Calculated properties

| crystal | system | functional | remark | quadrupole coupling C_Q of ⁶⁷Zn [MHz] | field-gradient asymmetry η |
|---|---|---|---|---|---|
| low-density non-crystalline InGaZnO4 (mass density 4.75 g/cm³) | Zn atom (bonded to 4 O at 1.82 to 2.17 Å), melt-quench model no. 8, without defects | r2SCAN | such values missed their lab check; a learned potential made the glass | -35.3 | 0.75 |